DFT results

1. TaNbCo<sub>2</sub>Si<sub>2</sub> (P-4m2): M06-SX energy relative to the composition-weighted average of NbCoSi and TaCoSi in their F-43m forms -0.222 meV per atom